{"compound": "ZnMg5Sc6", "space_group": "Cmmm, no. 65", "method": "r2SCAN", "volume [A^3/atom]": 22.4}
{"compound": "NiCoP2O8", "space_group": "P2_1/m, no. 11", "method": "r²SCAN+U shifted to the HSE06 gap", "static refractive index n(0)": 2.42, "ε_inf": 5.84, "refractive index at 589 nm": 2.17, "static electronic birefringence": 0.684, "optical birefringence at 589 nm": 1.497, "direct absorption edge (α = 1 μm⁻¹) [eV]": 1.65}
{"compound": "Rh3NaRb2F12", "space_group": "R-3m, no. 166", "method": "HSE06", "calculated Eg^dir [eV]": 3.39, "calculated band gap including spin-orbit coupling [eV]": 3.23, "calculated min. direct gap (incl. SOC) [eV]": 3.23}
{"compound": "In3Ba9O2", "space_group": "P-3m1, no. 164", "method": "r2SCAN", "number of 5p electrons per barium atom in filled states": 5.9, "occupied Ba 5p band centre relative to EF [eV]": -14.29, "number of 5s electrons per indium atom in filled states": 1.7, "occupied In 5s band centre relative to EF [eV]": -4.64, "number of 5p electrons per indium atom in filled states": 3.4, "occupied In 5p band centre relative to EF [eV]": -0.57}
{"compound": "Rh5TaTi6", "space_group": "Immm, no. 71", "method": "r2SCAN", "ε″ (interband, 3 eV)": 16, "ε″ (interband, 5 eV)": 12}
{"compound": "AgCa2Si", "space_group": "P2_1/m, no. 11", "method": "r2SCAN", "hyperbolic bandwidth [eV]": 0.13, "mean interband ε″ (800–2500 nm)": 17}
{"compound": "Rh2Ni2Hf3As4", "space_group": "Pm, no. 6", "method": "r2SCAN", "average QTAIM charge of Hf [e]": 1.71, "average QTAIM charge of Ni [e]": -0.23, "average QTAIM charge of Rh [e]": -0.69, "average QTAIM charge of As [e]": -0.82}
{"compound": "Na2Ba4Mo2O11", "space_group": "Amm2", "method": "r2SCAN", "minimum molybdenum–oxygen bond distance d_min [Å]": 1.79, "minimum sodium–oxygen bond distance d_min [Å]": 2.22, "minimum barium–oxygen bond distance d_min [Å]": 2.67}
{"compound": "HfMgNa2Se4", "space_group": "P2/m, no. 10", "method": "r2SCAN", "minimum hafnium–selenium bond distance d_min [Å]": 2.67, "minimum magnesium–selenium bond distance d_min [Å]": 2.73, "minimum sodium–selenium bond distance d_min [Å]": 2.93}
{"compound": "Fr3YAs2O8", "space_group": "P-3m1, no. 164", "method": "r2SCAN", "number of 4d electrons per yttrium atom in filled states": 1.2, "occupied Y 4d band centre relative to the VBM [eV]": -2.87, "number of 4s electrons per arsenic atom in filled states": 0.5, "occupied As 4s band centre relative to the VBM [eV]": -7.76, "number of 4p electrons per arsenic atom in filled states": 1.2, "occupied As 4p band centre relative to the VBM [eV]": -4.17}
{"compound": "Zr2Pd3In", "space_group": "P-3m1", "method": "r2SCAN", "remark": "metallic, and in good metals electrons carry most of the heat", "B/G": 3.91, "longitudinal acoustic velocity [km/s]": 4.48, "shear wave velocity [km/s]": 1.96, "average speed of sound [km/s]": 2.21, "Debye temp. [K]": 250, "minimum lattice thermal conductivity [W m⁻¹ K⁻¹]": 0.67}
{"compound": "AgCu7", "space_group": "P-1, no. 2", "method": "r2SCAN", "ε″ (interband, 3 eV)": 6.4, "ε″ (interband, 5 eV)": 6.4}
{"compound": "GaPd9Mn2", "space_group": "P4/mmm, no. 123", "method": "r2SCAN", "total magnetic moment per atom [μB/atom]": 0.82}
{"compound": "AlW3Ta4", "space_group": "Pmmm, no. 47", "method": "r2SCAN", "reflectance (λ = 450 nm) [%]": 53, "reflectance (λ = 550 nm) [%]": 58, "reflectance (λ = 633 nm) [%]": 62, "reflectance (λ = 650 nm) [%]": 62}
{"compound": "Cu2SbCl6", "space_group": "C2", "method": "r²SCAN+U+rVV10", "number of 3d electrons per copper atom in filled states": 9.6, "occupied Cu 3d band centre relative to the VBM [eV]": -2.50, "number of 5s electrons per antimony atom in filled states": 1.9, "occupied Sb 5s band centre relative to the VBM [eV]": -7.65, "number of 5p electrons per antimony atom in filled states": 2.0, "number of 3p electrons per chlorine atom in filled states": 5.5}
{"compound": "GaCu2GdSr2O7", "space_group": "Ima2, no. 46", "method": "r²SCAN shifted to the HSE06 gap", "direct absorption edge (α = 1 μm⁻¹) [eV]": 3.40, "calculated excess of the optical onset over the energy gap [eV]": 0.65, "direct absorption edge (α = 10 μm⁻¹) [eV]": 3.50, "α_dir(589 nm) [per μm]": 0.00, "theoretical maximum power conversion efficiency of a 0.5 μm thick solar cell from direct absorption [%]": 1.3}